First-principles data

| Compound | Symmetry | System | Method | Remark | Result |
|---|---|---|---|---|---|
| SiH2(NEt2)2 adsorbed on a free monolayer of WS2 | - | coverage 0.72 per nm², intact | r2SCAN+rVV10 | not checked against measurements | adsorption energy, negative when adsorption is favourable -0.68 eV |
| InP (F-43m) with Ti on 3.12% of the In sites (6.1×10²⁰ cm⁻³) | - | periodic array of neutral dopants, at the undoped r2SCAN+rVV10 lattice, site symmetry -42m, no spin-orbit coupling | TASK on r2SCAN geometries | not checked against measurements; another form is close in energy, and other methods may prefer it; one dopant per cell can't show mixed charge states | number of free carriers each dopant contributes to the host bands 0.00 |
| vacancy-compensated Er-doped Pca2₁ Hf0.5Zr0.5O2, Er on 6.25% of cation sites and vacancies on 1.56% of O sites | - | (001) film at 0% biaxial strain, one quasi-random Hf15Zr15Er2O63 cell, uniform polarization reversal with oxygen crossing the cation planes, through Pbcm | GGA-PBEsol | the same calculation in r2SCAN+rVV10 missed its lab check; real films switch at far lower fields | intrinsic coercive field from the maximum slope of the switching path, forward 17.9 MV/cm; intrinsic coercive field for backward switching, from the steepest slope of the energy path 16.9 MV/cm |
| a-InGaZnO4 (6.9 OH/nm²) | - | band of the Hf-Cl stretch of Cl bonded to Hf (the higher in wavenumber of 2 such; one mode per cell) at the reacting site before the step O-H* + O-HfCl3* → (O)2HfCl2* + HCl (earlier: HfCl4 binds at O-H and loses Cl as HCl), 1.2 nm² cell | rev-vdW-DF2 | one small patch, and a learned potential made the glass | average interatomic distance in the bonds that stretch 2.332 Å |
| Hf-substituted perovskite SrZrO3 (4 Hf on Zr sites per 8 formula units) | - | one quasi-random cell, stress-free, space group P-1, pseudocubic axes a ≤ b ≤ c | r2SCAN+rVV10 | not checked against measurements | a-axis length 4.083 Å; unit cell parameter b 4.090 Å; cell parameter along the c axis 4.090 Å; formula-unit volume 68.30 Å³; average inter-octahedral bond angle at the shared anions 156.6 degrees; greatest deviation of any interaxial angle from 90° 0.3 degrees |
| monoclinic ZrO2, space group P21/c, doped with thulium (6.25% of cation sites) and containing 1.56% compensating oxygen vacancies | - | stress-free, one quasi-random Zr30Tm2O63 cell | HSE06 on r2SCAN+rVV10 geometries | not checked against measurements; 4f levels left out | top of the occupied states relative to that of the polar Pca2_1 phase, anion-aligned -0.01 eV; CBO with respect to the polar Pca21 phase, aligned at the anions 0.16 eV |
| w-AlN | - | Mg–Ge defect pair (Mg_Al–Ge_Al), in its lowest form at each charge | HSE | the pair may not be bound; not checked against measurements | change in defect formation energy at -1.5% volumetric strain under hydrostatic deformation, charge state -2, Fermi level at the VBM 284 meV; change in defect formation energy at +1.5% volumetric strain under hydrostatic deformation, charge state -2, Fermi level at the VBM -286 meV; change in defect formation energy at -2% biaxial strain in the (001) plane for charge state -2, with the Fermi level at the VBM 668 meV; change in defect formation energy at +2% biaxial strain in the (001) plane for charge state -2, with the Fermi level at the VBM -759 meV; change in defect formation energy at -1% strain under uniaxial stress along [100] for charge state -2, most favorable orientation, Fermi level at the VBM 125 meV; change in defect formation energy at +1% strain under uniaxial stress along [100] for charge state -2, most favorable orientation, Fermi level at the VBM -145 meV |
| shorted metal-ferroelectric-metal structure of Pca2_1 Hf0.5Zr0.5O2(001) with Ta-terminated TaN(111) as top and bottom electrodes | - | 8 cation planes thick, ordered alloy, rock-salt TaN strained to fit the film, abrupt single-domain model, polarization counted from cubic fluorite, with 1 O added for each outermost cation at its top interface, at the top electrode | LDA on r2SCAN+rVV10 geometries | the same calculation in r2SCAN+rVV10 missed its lab check; an electrode reconstructed; includes any change in the interface's bonding | electron barrier with polarization pointing away from the electrode minus that with it pointing toward the electrode 0.08 eV |
| wurtzite OZn | P6_3mc | H–Cu defect pair (H_i–Cu_Zn), net spin 1 μB at charge +1 and 0 μB at charge 0 | HISS | such values missed their lab check | luminescence band width at 0 K for capture of a hole by the defect with charge 0 0.45 eV |
| the reaction HfNI3* → HfNI2* + I* on Hf/N-terminated HfN(100) | - | - | optB88-vdW//rev-vdW-DF2 | this method puts whole depositions too far uphill | reaction energy for separately adsorbed reactants and products 0.19 eV |
| reaction 1/2 [CoCl2]2(g) + 3 SiH3CH3(g) → CoSi2(s) + SiCl2(g) + 9/2 H2(g) + 3 CH3(g) | - | - | RPBE//rev-vdW-DF2 | this method missed its lab check, putting depositions too far uphill | reaction energy without zero-point or thermal corrections 4.41 eV; Δ_rG at 200 °C, p_i = 1 bar for every gas 1.08 eV; Δ_rG at 300 °C, p_i = 1 bar for every gas 0.50 eV; Δ_rG at 400 °C, p_i = 1 bar for every gas -0.10 eV |
| ordered Mg0.75Cd0.25Te | P-43m | Ga substituting for Cd, an ordered alloy | HSE | a charge may not be stable; this method missed its lab check on levels | 0–0 transition energy for hole capture starting from charge state 0 2.08 eV; structural relaxation energy after a defect of charge 0 captures a hole 0.48 eV; average phonon energy for hole capture in charge state 0 19 meV; lower limit on the Huang–Rhys factor for hole capture by a center of charge 0 25.2; classical hole capture barrier from the configuration coordinate diagram (initial charge 0) 1.33 eV; peak emission energy E_em for hole capture at charge 0 (if radiative) 1.60 eV |
| gas-phase protolysis Nb(N(CH3)2)5 + CH3CH(CH3)OH → Nb(CH3CH(CH3)O)(N(CH3)2)4 + HN(CH3)2 | - | - | PW6B95-D3(BJ)//ωB97X-D3(BJ) | the same calculation in ωB97M-V missed its lab check on activation energies | singlet TS enthalpy relative to isolated reactants (T = 298 K) -16.8 kJ/mol |
| ordered Mg0.5Zn0.5Se | P-4m2 | Ta substituting for Zn, an ordered alloy | r2SCAN+rVV10 with HSE06 band edges | a charge may not be stable | lowest value of q among the stable charge states -1 e |
| h-BN | - | N–Al defect pair (N_B–Al_B), at the measured lattice, charge -1, spin 1/2, about C1 symmetry, nucleus: N with 3 B at 1.43 to 1.48 Å, 1.48 Å from the atom with the most spin, the higher in isotropic coupling's size of 2 such | DD-PBE0 on HSE06 geometries | this charge is never the stable one; a lower, rearranged state exists | isotropic ¹⁴N hfcc 10.2 MHz; dipolar hyperfine coupling T of ¹⁴N (A∥ = A_iso + 2T) 2.24 MHz; ¹⁴N NQCC -0.54 MHz; integrated spin magnetization in the atom's Voronoi volume 0.046 electrons |
| the reaction SiH2Cl2* → SiH2Cl* + Cl* on Ni/Si-terminated NiSi(111) precovered with 1.3 iPr-amd per nm² | - | 1.54 nm² cell, iPr-amd: N,N'-diisopropylacetamidinate | harmonic transition-state theory on RPBE//rev-vdW-DF2 | - | log10 of the backward rate constant in site⁻¹ s⁻¹ at 300 °C and unit coverages -2.4; log10 of the reactive sticking coefficient at 300 °C, neglecting site blocking by the layer -15.0 |
| rutile O2Ti | - | Au substituting for Ti, net spin 0 μB at charge +1 and 1 μB at charge 0 | HSE | one charge is never the lowest (negative U); depends on the cell's size; a lower state was found | (+/0) charge transition level above the VBM 1.76 eV; (+/0) charge transition level below the CBM 1.66 eV |
| Zr(C2H5)Cl3 adsorbed on Al-terminated D023-ZrAl3(110) | - | - | rev-vdW-DF2 | this method missed its lab check | formation energy referenced to solid Zr and gas-phase CH4, HCl and H2 -5.13 eV |
| otherwise H-terminated Si(110) | - | reaction I* + H* → HI(g) (recombinative desorption) at two bonded surface atoms (Si-I and Ge-H), 1.25 nm² cell | r2SCAN+rVV10 | its k-points omit Γ, so the gap may be too wide | calculated HOMO–LUMO gap of the thin slab before reaction (including surface states) 2.06 eV; calculated band gap of the thin slab after the reaction step (surface states included, any gas-phase product removed) 1.12 eV |
| amorphous phase of In-Ga-Zn-O with 2:1:3 cation stoichiometry | - | O atom (bonded to 4 Zn; 2.40 Å from the defect) at interstitial H (charge -1; as H on metal; nearest metals Zn at 1.6 Å, In at 1.9 Å, Zn at 2.4 Å, Zn at 2.5 Å and Ga at 2.9 Å) | HSE06 on r2SCAN geometries | such values missed their lab check; a learned potential made the glass; usually not the lowest form at this charge | C_Q(¹⁷O) -3.20 MHz |
| β-Si3N4(0001) with surface densities of 6.0 nm⁻² for OH and 6.0 nm⁻² for NH | - | band of the umbrella of CH3 bonded to N (mixed with the antisymmetric deformation of CH3 bonded to N; 6 modes per cell) at the reacting site after the step O-H* + Hf(NMe2)4 → O-Hf(NMe2)3* + HNMe2, 1.5 nm² cell | GGA-PBEsol | not checked against measurements; the product may have lower forms | IR band intensity per simulation cell (electric field along the surface normal) 3.9 km/mol |
| gaseous B(CH2SiMe3)Cl2 | - | name: dichloro(trimethylsilylmethyl)borane | G0W0@ωB97X-D3(BJ)//ωB97X-D3(BJ) | - | binding energy of occupied level 1, counted from the highest, with levels of like energy grouped 10.8 eV; binding energy of occupied level 2, counted from the highest, with levels of like energy grouped 11.1 eV; binding energy of occupied level 3, counted from the highest, with levels of like energy grouped 11.4 eV; binding energy of occupied level 4, counted from the highest, with levels of like energy grouped 11.9 eV; binding energy of occupied level 5, counted from the highest, with levels of like energy grouped 13.1 eV; binding energy of occupied level 6, counted from the highest, with levels of like energy grouped 13.6 eV |
| bare Al(111) substrate | - | ordered monolayer of the thiol C4H10S (R-SH → RS* + ½ H2, R = butyl), 3.63 molecules per nm², 1 per cell | BEEF-vdW on rev-vdW-DF2 geometries | not checked against measurements | φ (uncoated substrate) 4.29 eV |
| bare TiN (100) substrate | - | C atom (in C5H5Ni; bonded to H, 2 C and Ni; one of 5 alike) of reacted NiCp2 (split into C5H5Ni (on N) and C5H5 (on Ti)), coverage 0.86 per nm² | RPBE ΔSCF on r2SCAN+rVV10 geometries | its lab check passed, but had no case like this; other products may be lower | C 1s core-level binding energy relative to E_F (calibrated against one experimental peak) 284.84 eV |